Computed values

r2SCAN meta-GGA predicts that tetragonal BaAgF4 (space group I4/mcm) has an electron mass (in the ab plane) of 25 m_e.

r2SCAN+rVV10 predicts that In2Te2Se (space group I41md) has an electron mass (in the ab plane) of 0.30 m_e and an electron mass (along c) of 0.36 m_e.

r2SCAN+rVV10 gives triclinic SrBi5O9 (space group P1) an electron mass (at 6° from b) of 5.3 m_e and an electron mass (at 8° from a) of 19 m_e.

r2SCAN meta-GGA gives ZnGaAlF6 (space group P312) an electron mass (in the ab plane) of 0.64 m_e and an electron mass (along c) of 0.60 m_e.

r2SCAN meta-GGA predicts that LuAlCO (space group P63mc) has an electron mass (in the ab plane) of 0.34 m_e and an electron mass (along c) of 1.6 m_e.

r2SCAN+rVV10 predicts that rhombohedral AsI3 (space group R-3) has an electron mass (in the ab plane) of 1.1 m_e and an electron mass (along c) of 1.3 m_e.

r2SCAN+rVV10 predicts that triclinic Gd10C4Cl17 (space group P-1) has an electron mass (along a) of 1.5 m_e and an electron mass (at 6° from c) of 5.9 m_e.

r2SCAN+rVV10 predicts that C15H14N2O (space group P-1) has an electron mass (at 6° from [1−10]) of 1.4 m_e, an electron mass (at 28° from [110]) of 3.6 m_e and an electron mass (at 6° from c) of 14 m_e.

r2SCAN+rVV10 predicts that rhombohedral Rb3Pm3ThSe8 (space group R-3m) has an electron mass (in the ab plane) of 0.61 m_e and an electron mass (along c) of 0.88 m_e.

r2SCAN meta-GGA gives monoclinic NaInCr2O8·2H2O (space group C2/m) an electron mass (along b) of 3.5 m_e, an electron mass (at 7° from the normal to the ab plane) of 3.8 m_e and an electron mass (at 7° from a) of 5.7 m_e.

r2SCAN meta-GGA gives tetragonal Th4NpS10 (space group I4/m) an electron mass (in the ab plane) of 33 m_e and an electron mass (along c) of 39 m_e.

r2SCAN+rVV10 predicts that trigonal HgInSeCl (space group P3m1) has an electron mass (in the ab plane) of 0.23 m_e and an electron mass (along c) of 0.29 m_e.

r2SCAN meta-GGA predicts that monoclinic ordered AgTe0.5S0.5 (space group P21) has an electron mass (along b) of 0.28 m_e, an electron mass (at 21° from [101]) of 0.37 m_e and an electron mass (at 19° from [10−1]) of 0.59 m_e.

r2SCAN+U gives orthorhombic NaTiF4 (space group Pbcn) an electron mass (along b) of 31 m_e and an electron mass (along a) of 36 m_e.

r2SCAN meta-GGA gives DyPaN2Se (space group I4mm) an electron mass (in the ab plane) of 1.3 m_e and an electron mass (along c) of 2.5 m_e.

r2SCAN+U+rVV10 predicts that rhombohedral ZnMn3O7·3H2O (space group R-3) has an electron mass (in the ab plane) of 2.2 m_e and an electron mass (along c) of 13 m_e.

r2SCAN+rVV10 predicts that orthorhombic Cs2HfBi2 (space group Ibam) has an electron mass (along c) of 1.0 m_e, an electron mass (along a) of 3.6 m_e and an electron mass (along b) of 26 m_e.

r2SCAN+U+rVV10 gives monoclinic KTiSnCl6 (space group C2/c) an electron mass (along a) of 9.3 m_e and an electron mass (along b) of 18 m_e.

r2SCAN meta-GGA gives tetragonal Zn2GeSe4 (space group I-4) an electron mass (in the ab plane) of 0.18 m_e and an electron mass (along c) of 0.21 m_e.

r2SCAN+U+rVV10 gives monoclinic NiCl2·2H2O (space group C2/m) an electron mass (at 2° from c) of 1.5 m_e and an electron mass (at 2° from the normal to the bc plane) of 2.7 m_e.

r2SCAN+rVV10 predicts that trigonal RbLiTiCl6 (space group P312) has an electron mass (in the ab plane) of 8.1 m_e and an electron mass (along c) of 30 m_e.

r2SCAN meta-GGA gives monoclinic SrCaLaSbO6 (space group Pc) an electron mass (along b) of 0.63 m_e, an electron mass (at 5° from a) of 0.71 m_e and an electron mass (at 5° from the normal to the ab plane) of 0.72 m_e.

r2SCAN+rVV10 predicts that rhombohedral Cs3Sm3ZrS8 (space group R-3m) has an electron mass (in the ab plane) of 0.53 m_e and an electron mass (along c) of 1.0 m_e.

r2SCAN+rVV10 gives monoclinic Tl2ErYSe4 (space group P2/m) an electron mass (along b) of 0.80 m_e, an electron mass (at 11° from a) of 0.82 m_e and an electron mass (at 11° from the normal to the ab plane) of 1.3 m_e.

r2SCAN+U+rVV10 predicts that triclinic TlCu2MnCl8 (space group P-1) has an electron mass (at 14° from [1−10]) of 1.6 m_e, an electron mass (at 11° from [11−1]) of 4.5 m_e and an electron mass (at 13° from [111]) of 24 m_e.

r2SCAN meta-GGA gives monoclinic Ag2As2O7 (space group C2/c) an electron mass (along b) of 1.2 m_e and an electron mass (along c) of 5.8 m_e.

r2SCAN+rVV10 predicts that monoclinic C4H6O6 (space group P21) has an electron mass (at 14° from [10−1]) of 11 m_e, an electron mass (along b) of 15 m_e and an electron mass (at 20° from the normal to the bc plane) of 33 m_e.

r2SCAN+rVV10 gives C13H8AuN3S2 (space group C2) an electron mass (at 8° from the normal to the ab plane) of 5.9 m_e, an electron mass (along b) of 9.9 m_e and an electron mass (at 8° from a) of 45 m_e.

r2SCAN+rVV10 predicts that SrMgSn2Cl8 (space group P2/m) has an electron mass (along b) of 0.39 m_e, an electron mass (at 9° from c) of 1.0 m_e and an electron mass (at 9° from the normal to the bc plane) of 6.8 m_e.

r2SCAN meta-GGA predicts that hexagonal K6ZnO4 (space group P63mc) has an electron mass (in the ab plane) of 0.49 m_e and an electron mass (along c) of 0.54 m_e.

r2SCAN+rVV10 predicts that monoclinic Ba5P8 (space group C2/m) has an electron mass (at 12° from [101]) of 0.37 m_e, an electron mass (at 17° from [10−1]) of 0.81 m_e and an electron mass (along b) of 0.93 m_e.

r2SCAN+rVV10 predicts that K3ZrSe3 (space group C2/m) has an electron mass (at 3° from [10−1]) of 0.40 m_e, an electron mass (at 8° from [101]) of 0.66 m_e and an electron mass (along b) of 0.80 m_e.